With GFN1-xTB (tight binding), we obtain for GeSi2N4 (Pm) (+1.5% uniaxial strain along [010]) an energy difference ΔE with respect to the unstrained lattice of 2.398 meV per atom and a σ_uniaxial (tensile > 0) of 4.388 GPa.